Calculated properties

BLYP gives SbPO4 (#63) (remark: doubtful: it includes the strain energy of another functional's geometry) a formation energy from the elements of -1.79 eV/atom.
PET-OMAD-S (machine-learned potential) gives Ga4NP2As (#25) an ω_max(Γ) of the simulation cell of 534.8 1/cm.
DFT-PBEsol gives Rb2K2BeAs2 (R-3m) a C33 of 39.77 GPa, a C44 of 3.16 GPa, an ω_max(Γ) of the simulation cell of 776.0 1/cm, a ν_H of 0.325, a longitudinal sound speed in the polycrystalline material of 3.035 km s⁻¹ and a shear sound speed (polycrystalline) of 1.546 km s⁻¹.
DFT-r2SCAN gives InAlTe3 (indium aluminum telluride) (#155) a V/N of 29.9 Å³ per atom.
DFT-PBEsol predicts that the Cr-Mo-Ni compound CrMoNi8 (#83) (remark: without LO-TO splitting) has a highest phonon wavenumber at q = 0 (without LO–TO splitting) of 283 1/cm.
DFT-r2SCAN predicts that FrFeF6 (francium iron fluoride) (#148) (keeping the FrOsF6 lattice) has a magnetic moment of 0.38 μB/atom.
DFT-PBEsol gives VPbO2 (vanadium lead oxide) (#166) (remark: without LO-TO splitting) a highest phonon wavenumber at q = 0 (without LO–TO splitting) of 479 1/cm.
DFT-PBEsol gives InGa2P3 (I-4m2) (-2.4% biaxial strain in the (001) plane) a lowest optical-branch frequency at the BZ center (negative for an imaginary mode) of 68.00 1/cm, a mean κ_lat (T = 300 K) of 44.35 W/(m K), a lattice contribution to the thermal conductivity normal to the c axis at room temperature of 49.42 W/(m K) and an average lattice thermal conductivity of the isotopically pure crystal at room temperature of 46.30 W/(m K).
DFT-PBEsol predicts that CuAgO (Cmcm) has an ω_max(Γ) of the simulation cell of 624.5 1/cm.
DFT-PBEsol gives TiTa2Nb3N6 (titanium tantalum niobium nitride) (#156) a formation energy from the elements of -1.38 eV/atom.
vdW-DF gives CuAl7 (P4/mmm) (remark: doubtful) a DOS near E_F (about ±0.2 eV) of 0.369 states/eV per atom.
r²SCAN+D3(BJ) gives GaSbOS2 (#129) a V/N of 18.4 Å³ per atom.